Q: What does HSE give for Ag2 Bi1 S6 V3 (space group P-62m)?
A: The calculated bandgap is 0.0 eV.

Q: What does r²SCAN give for Ga2 Pt1 Ru1 (space group P4/mmm)?
A: The bare conduction-electron plasma energy E<sub>p</sub> is 4.95 eV, the lowest bare plasma energy over all polarisations is 4.84 eV, the lowest plasmon excitation energy is 20.10 eV, the solar absorptance α<sub>s</sub> (opaque) is 47 %, the visible transmittance T<sub>vis</sub> at a film thickness of 10 nm is 23 % and the hyperbolic window width is 0.00 eV.

Task: estimate the r²SCAN result for Co5 Ir1 Nb2 (space group Amm2).
Answer: bulk modulus B<sub>0</sub> 206 GPa

Q: What does r²SCAN give for Al1 Au4 Ba2 Ge3 (space group P-4m2)?
A: The closest Au–Al contact distance is 2.64 Å, the closest Au–Ge contact distance is 2.64 Å and the closest Ba–Ge contact distance is 3.47 Å.

Q: What does r²SCAN give for orthorhombic BIT (space group Aea2)?
A: The electron band mass is 1.40 m0.

Task: estimate the r²SCAN result for Ga1 P1 Zr2 (space group P2<sub>1</sub>/m).
Answer: imaginary part of the interband dielectric function at 3 eV 14 and imaginary part of the interband dielectric function at 5 eV 11

Q: What does HSE give for Hg1 Na2 S4 Si1 (space group I-4)?
A: The calculated bandgap is 3.3 eV.

Q: What does r²SCAN give for Dy1 Gd1 O4 Rb2 (space group P-3m1)?
A: The separation of the two highest valence bands in the VBM spin channel is 0.00 eV.

Q: What does r²SCAN give for YFe2Al10 (space group Cmcm)?
A: The C44 is 79.3 GPa, the C55 is 76.5 GPa and the C66 is 58.4 GPa.

Q: What does r²SCAN give for As4 La1 Ni6 (space group P-6m2)?
A: The ⟨q<sub>Bader</sub>⟩(La) is 1.47 e, the ⟨q<sub>Bader</sub>⟩(Ni) is 0.08 e and the ⟨q<sub>Bader</sub>⟩(As) is -0.48 e.

Task: estimate the r2SCAN+U shifted to the HSE06 gap result for NaLi3Ni4F12 (space group Im-3).
Answer: lowest photon energy with direct absorption coefficient α<sub>dir</sub> ≥ 10 μm⁻¹ 6.65 eV, direct-transition absorption coefficient α(589 nm) 0.00 per μm and η<sub>max</sub> of an ideal 0.5 μm thick solar cell (direct transitions only) 0.0 %

Task: estimate the r2SCAN+U result for Mn<sub>3</sub>(SeO<sub>3</sub>)<sub>3</sub>·H<sub>2</sub>O (space group P-1).
Answer: per-atom electron population of the occupied Mn(3d) states 5.1, centroid of the occupied Mn 3d PDOS (E<sub>VBM</sub> = 0) -2.68 eV, per-atom electron population of the occupied H(1s) states 0.3, centroid of the occupied H 1s PDOS (E<sub>VBM</sub> = 0) -8.49 eV, per-atom electron population of the occupied Se(4p) states 2.1 and centroid of the occupied Se 4p PDOS (E<sub>VBM</sub> = 0) -6.12 eV